Calculated properties

amorphous ternary oxide containing indium and zinc in a mole ratio of 1 to 1, O atom (bonded to 1 In and 3 Zn; 3.18 Å from the defect) at an O vacancy (charge +2; the missing O was bonded to 1 In and 3 Zn; nearest metals Zn at 1.9 Å, In at 2.1 Å, Zn at 2.2 Å, Zn at 3.1 Å and Zn at 3.2 Å)
functional: r2SCAN
remark: such values missed their lab check; a learned potential made the glass
quadrupole coupling C_Q of ¹⁷O: -1.20 MHz
field-gradient asymmetry η: 0.65

non-crystalline In–Ga–Zn oxide with [In]:[Ga]:[Zn] = 1:2:1, O atom (bonded to 1 Ga and 2 Zn; 2.47 Å from the defect) at an O vacancy holding two H (charge +2; as one H on metal and a hydroxyl; the missing O was bonded to 1 In, 2 Ga and 1 Zn; nearest metals Ga at 1.7 Å, Ga at 2.2 Å, In at 2.4 Å, Zn at 2.5 Å and Zn at 3.6 Å)
functional: HSE06 on r2SCAN geometries
remark: such values missed their lab check; a learned potential made the glass
quadrupole coupling C_Q of ¹⁷O: 4.32 MHz

a-InGaZnO4 at a low density of 5.24 g/cm³, O atom (bonded to 2 In, 1 Ga and 1 Zn; 3.17 Å from the defect) (the lower in coupling of 2 such) at an O vacancy (charge +2; the missing O was bonded to 2 Ga and 1 Zn; nearest metals Zn at 2.3 Å, Ga at 2.5 Å, Ga at 2.7 Å, In at 3.3 Å and Ga at 3.8 Å)
functional: LAK on r2SCAN geometries
remark: such values missed their lab check; a learned potential made the glass; includes a lasting rearrangement of the glass
quadrupole coupling C_Q of ¹⁷O: -3.27 MHz

non-crystalline In–Ga–Zn oxide with [In]:[Ga]:[Zn] = 3:1:2, O atom (bonded to 3 In and 1 Zn; 3.33 Å from the defect) at interstitial H (charge -1; as a hydroxyl; nearest metals In at 2.6 Å, In at 2.6 Å, Ga at 2.7 Å, Zn at 2.8 Å and In at 3.1 Å)
functional: HSE06 on r2SCAN geometries
remark: such values missed their lab check; a learned potential made the glass; it may ionize in a larger cell; metals trap two of the electrons, and in HSE06 such forms are almost never as stable as charge +1
quadrupole coupling C_Q of ¹⁷O: -1.65 MHz

non-crystalline In–Ga–Zn oxide with [In]:[Ga]:[Zn] = 5:1:6, O atom (bonded to 1 In and 3 Zn; 3.29 Å from the defect) at interstitial H (charge -1; as a hydroxyl; nearest metals Zn at 2.4 Å, In at 2.6 Å, In at 2.8 Å, In at 2.9 Å and In at 3.1 Å)
functional: LAK on r2SCAN geometries
remark: such values missed their lab check; a learned potential made the glass; metals trap two of the electrons, and in HSE06 such forms are almost never as stable as charge +1; includes a lasting rearrangement of the glass
quadrupole coupling C_Q of ¹⁷O: -1.32 MHz

non-crystalline In–Ga–Zn oxide with [In]:[Ga]:[Zn] = 2:1:1, O atom (bonded to 2 Ga and 2 Zn; 2.72 Å from the defect) at an O vacancy holding two H (charge +2; as one H on metal and a hydroxyl; the missing O was bonded to 1 In, 1 Ga and 2 Zn; nearest metals In at 1.8 Å, Zn at 2.0 Å, Zn at 2.2 Å, Ga at 2.4 Å and Zn at 3.6 Å)
functional: r2SCAN
remark: such values missed their lab check; a learned potential made the glass
quadrupole coupling C_Q of ¹⁷O: 3.99 MHz
field-gradient asymmetry η: 0.58

amorphous ternary oxide containing gallium and zinc in a mole ratio of 2 to 1, O atom (bonded to 1 Ga and 2 Zn; 3.49 Å from the defect) at interstitial H (charge -1; as a hydroxyl; nearest metals Ga at 2.5 Å, Ga at 2.5 Å, Zn at 2.9 Å, Ga at 3.0 Å and Ga at 3.2 Å)
functional: r2SCAN
remark: such values missed their lab check; a learned potential made the glass; metals trap two of the electrons, and in HSE06 such forms are almost never as stable as charge +1; includes a lasting rearrangement of the glass; the sign means little, as η is near 1
quadrupole coupling C_Q of ¹⁷O: 4.34 MHz
field-gradient asymmetry η: 0.94

non-crystalline In–Ga–Zn oxide with [In]:[Ga]:[Zn] = 2:2:1, O atom (bonded to 1 In and 2 Zn; 3.98 Å from the defect) at interstitial H (charge -1; as H on metal; nearest metals Zn at 1.6 Å, In at 2.0 Å, In at 3.3 Å, Ga at 3.4 Å and In at 3.6 Å)
functional: HSE06 on r2SCAN geometries
remark: such values missed their lab check; a learned potential made the glass; usually not the lowest form at this charge; includes a lasting rearrangement of the glass
quadrupole coupling C_Q of ¹⁷O: 5.00 MHz